Computed values

Q: What does DFT (r2SCAN) give for BeH₂S₂ (space group Fdd2, no. 43)?
A: The formation energy is -0.57 eV per atom.

Q: What does DFT (r2SCAN) give for Y₅Rh₃ (space group P6₃/mcm, no. 193)?
A: The formation energy is -0.70 eV per atom.

Task: estimate the DFT (r2SCAN) result for SrAu₅ (space group P6/mmm, no. 191).
Answer: magnetic moment 0.00 μB per atom

Task: estimate the r2SCAN, of the electrons alone, at long wavelengths result for Pb₂GaF₇ (space group Fm-3m, no. 225).
Answer: refractive index 2.280 and birefringence 0.000

Task: estimate the PET-OMAD, anharmonic (SCPH), static frequency at 300 K (on a structure that the potential relaxed and DFT didn't) result for Na₃As (space group Fm-3m, no. 225) (temperature: 300).
Answer: static frequency of the lowest optical mode at Γ at 300 K by SCPH in a learned potential 90 cm⁻¹

Task: estimate the mBJ result for CsSbS₂ (space group C2/c, no. 15).
Answer: theoretical band gap in mBJ 2.70 eV

Q: What does DFT (r2SCAN) give for K₃TlF₄ (space group Pm-3m, no. 221)?
A: The density is 4.18 g/cm³ and the energy above competing phases is 16 meV/atom.

Q: What does r2SCAN+rVV10 give for K₂NbOBr₅ (space group Imm2, no. 44)?
A: The density is 3.67 g/cm³, the energy above competing phases is 35 meV/atom and the cohesive energy is 3.83 eV/atom.

Task: estimate the DFT (r2SCAN) result for YRh₂Si₂ (space group I4/mmm, no. 139).
Answer: density 7.17 g/cm³, energy above competing phases -101 meV/atom, cohesive energy 6.06 eV/atom and states at Fermi level 0.45 per eV per atom

Task: estimate the hybrid DFT (HSE06) result for gallium beta-alumina (GaAl₁₁O₁₇).
Answer: theoretical band gap 5.62 eV

Task: estimate the r2SCAN, of the electrons alone, at long wavelengths result for LaOI (space group P4/nmm, no. 129).
Answer: birefringence 0.142 and refractive index 2.104

Q: What does anisotropic Eliashberg theory in PBEsol give for ThGeSe (space group I4/mmm, no. 139)?
A: The superconducting temperature by anisotropic Eliashberg theory is 0.7 K.

Task: estimate the DFT (r2SCAN) result for LuAlF₆ (space group P312, no. 149).
Answer: static dielectric constant 6.4

Task: estimate the hybrid DFT (HSE06) result for SnSiF6 (space group P1).
Answer: theoretical least direct gap 6.45 eV and theoretical band gap with spin-orbit coupling 6.26 eV

Q: What does r2SCAN+rVV10 give for Zr₂CTe₂ (space group P-3m1, no. 164)?
A: The volume is 22.0 Å³ per atom.

Task: estimate the DFT (r2SCAN) result for Pd₃InH (space group Pm-3m, no. 221).
Answer: density 10.92 g/cm³, energy above competing phases -76 meV/atom, cohesive energy 3.88 eV/atom and states at Fermi level 0.10 per eV per atom

Q: What does DFT (LDA) give for TiMo₂Ga (space group Fm-3m, no. 225)?
A: The density is 8.79 g/cm³ and the states at Fermi level is 1.64 per eV per atom.

Q: What does DFT (r2SCAN) give for K₂Hf(AsO₄)₂ (space group P-3, no. 147)?
A: The lattice thermal conductivity in its best direction at 300 K by the Boltzmann equation in r2SCAN is 2.11 W/(m K), the free path beyond which half of the heat is carried at 300 K by the Boltzmann equation in r2SCAN is 31.8 nm, the mean lattice thermal conductivity with one isotope of each element at 300 K by the Boltzmann equation in r2SCAN is 1.87 W/(m K) and the share of the heat-carrying phonons' scattering that is by four-phonon collisions at 300 K by the Boltzmann equation in r2SCAN is 18 %.

Task: estimate the r2SCAN+U result for NiScO₃ (space group R3, no. 146).
Answer: largest atomic moment 1.57 μB, magnetisation 0.23 T and lead of parallel spins over the best other order 12 meV per magnetic atom

Q: What does DFT (r2SCAN) give for KAuO2 (space group Cmcm)?
A: The hole mass in the heaviest direction is 27.3 mₑ, the holes' distance to the next band at their edge is 0.09 eV, the electrons' least distance to the next band, among the states near their edge is 0.00 eV, the holes' least distance to the next band, among the states near their edge is 0.01 eV, the distance from the electrons' edge to the other spin's is 0.00 eV and the distance from the holes' edge to the other spin's is 0.00 eV.

Q: What does DFT-PBEsol give for NaTaO₃ (space group R3c, no. 161)?
A: The electronic permittivity is 5.15, the lowest optical vibration at Γ is 67 cm⁻¹, the highest vibration at Γ, with the longitudinal shift is 938 cm⁻¹ and the mean frequency of the polar vibrations is 91 cm⁻¹.

Q: What does DFT (r2SCAN) give for TiNbAl₂ (space group P4/mmm, no. 123)?
A: The root-mean-square Fermi velocity is 5.65 10⁵ m/s.

Task: estimate the DFT (r2SCAN) result for LiPtH (space group R-3m, no. 166).
Answer: magnetic moment 0.00 μB per atom

Q: What does hybrid DFT (HSE06) give for BaGeN₂ (space group Cmce, no. 64)?
A: The theoretical least direct gap is 3.41 eV.

Q: What does DFT (r2SCAN) give for Ni₃SnN (space group Pm-3m, no. 221)?
A: The magnetic moment is 0.00 μB per atom.

Q: What does DFT-PBEsol give for Y₂PdAg (space group Fm-3m, no. 225) (wavelength: 633, thickness: 10)?
A: The yellowness b* is 20, the chroma C* is 20, the share of sunlight that a flat surface absorbs is 40 %, the transmittance of daylight through a film 10 nm thick is 50 %, the width of the hyperbolic range of photon energy is 0.00 eV and the contrast of the reflectance between polarisations at 633 nm is 0 points.

Q: What does DFT (r2SCAN) give for Na₆Li₂Hg (space group P4/nmm, no. 129)?
A: The share of sunlight that a flat surface absorbs is 9 %, the plasmonic quality −ε1/ε2 at 555 nm is 5.58, the reflectance at 555 nm is 89 %, the transmittance of daylight through a film 10 nm thick is 70 %, the contrast of the reflectance between polarisations at 555 nm is 7 points and the ratio of the second-greatest to the greatest of the three principal plasma energies is 1.

Q: What does r2SCAN, from the Fermi surface give for Th3Sb (space group I-4)?
A: The mean plasma frequency is 1.63 eV.

Task: estimate the r2SCAN+rVV10 result for MoPo2Se2 (space group P-6m2).
Answer: magnetic moment 0.00 μB per atom

Task: estimate the r2SCAN+rVV10 result for SnO(CO₃) (space group Amm2, no. 38).
Answer: magnetic moment 0.00 μB per atom

Task: estimate the r2SCAN, from the optical spectrum result for Li₂MgPt (space group F-43m, no. 216).
Answer: plasma energy of the free electrons 6.08 eV

Q: What does DFT (r2SCAN) give for LuVOs (space group Imma, no. 74)?
A: The largest atomic moment is 0.60 μB, the magnetisation is 0.00 T, the size of the spin polarisation at Fermi level is 0.0 % and the lead of parallel spins over the best other order is -12.6 meV per magnetic atom.